Calculated properties

HSE06 gives the (11-20) surface of MgBiO3 [R-3] (11.1 Å film) a calculated smallest direct gap of 2.565 eV.

r2SCAN+D3(BJ) predicts that a neutral La-site vacancy in LaGaSe2 [Pmn21] (32-atom cell, from the pure elements) has a formation energy of 6.57 eV.

HSE06 gives Mg3BePo4 [P-43m] an elastic Debye temperature of 166.0 K.

vdW-DF2 gives Cr2TaNbF12 [I4/mmm] a magnetic moment of 0.25 μB per atom.

SevenNet-l3i5 (machine-learned potential) gives MnFe4 [R-3m] a volume of 11.4 Å³ per atom.

mBEEF predicts that a neutral Se-on-S antisite (next to 3 Zr) in HfZr2S4Se2 [P-3m1] (36-atom cell, from the pure elements) (remark: doubtful: it includes the strain energy of another functional's geometry) has a formation energy of 0.53 eV.

PBEsol gives a neutral Au vacancy in Cs2AuAs [Cmcm] (32-atom cell, from the pure elements) a formation energy of 1.53 eV.

r2SCAN predicts that HfMoZr6O16 [I222] has a magnetic moment of 0.08 μB per atom.

PBEsol gives the (001) surface of CuPtSb [Cmce] (12.9 Å film) a density of states within about 0.2 eV of the Fermi level of 0.507 states/eV per atom.

SevenNet-l3i5 (machine-learned potential) gives Ba2ScN4 [I4/mmm] a volume of 19.2 Å³ per atom.

HSE06 gives the GaAl4As3Sb2 (100) surface [I-4m2] (8.3 Å film) a surface energy of 0.66 J/m².

r2SCAN+SOC gives HfZr5Al6 [Imm2] (close pair) a density of states within about 0.4 eV of the Fermi level of 0.687 states/eV per atom.

HISS predicts that Si-site Pb in Nb3Si2 [P4/mbm] (1 in 12) has a density of states within about 0.4 eV of the Fermi level of 0.402 states/eV per atom.

MACE-MPA-0 (machine-learned potential) gives the (001) surface of Mg8AuAl2 [Immm] (7.1 Å film) a surface energy of 0.67 J/m².

PBEsol gives the (110) surface of RhCu2Al3 [P4/mmm] (10.7 Å film) a work function of 4.73 eV.

r2SCAN gives BaLaAgS3 [P21/m] a volume of 25.5 Å³ per atom.